the Si-terminated 3C-SiC(111) surface fully covered with H, I and OLi in a 1:1:1 ratio (ε = −0.5%) was studied in our DFT code (r2SCAN), where its ionization energy I equals 4.93 eV. diamond (111) terminated with 2/3 F and 1/3 H under +1% strain was studied in our DFT code (r2SCAN), where its ionization energy I equals 6.66 eV and its electron affinity (EA) equals 2.35 eV. Within our DFT code (r2SCAN), CH3/Cl/H-functionalized Si(111) (1/3 coverage each, ε = +3%) is found to have an ionization energy I of 4.83 eV and an electron affinity (EA) of 4.28 eV. Within our DFT code (r2SCAN), zinc-blende SiC(111) (Si face, θ_F = ⅔ ML, θ_H = ⅓ ML) under an applied strain of −1.5% is found to have an ionization energy I of 7.59 eV and an electron affinity (EA) of 5.97 eV. −1.5%-strained Si(111) with a mixed 2:1 H/Br termination was studied in our DFT code (r2SCAN), where its ionization energy I equals 5.14 eV and its electron affinity (EA) equals 4.52 eV. Within VASP (HSE06), Ge(111) covered with ⅓ ML each of As, CN and P is found to have an ionization energy I of 7.00 eV and an electron affinity (EA) of 6.25 eV. Within our DFT code (r2SCAN), −1% strained 3C-SiC(111) with a mixed 2:1 H/CH3 termination on its C face is found to have an ionization energy I of 4.37 eV. Within HSE, Ge(111) terminated with 2/3 ML CH3 and 1/3 ML SiH3 under +0.5% strain is found to have an ionization energy I of 4.13 eV. germanium (111) functionalized with a 2:1 mixed monolayer of CF3 and arsenic was studied in our DFT code (r2SCAN), where its ionization energy I equals 5.89 eV and its electron affinity (EA) equals 5.53 eV. ⅓ Br + ⅓ Cl + ⅓ NC on Si(111) at +2% strain was studied in HSE, where its ionization energy I equals 6.89 eV and its electron affinity (EA) equals 5.90 eV.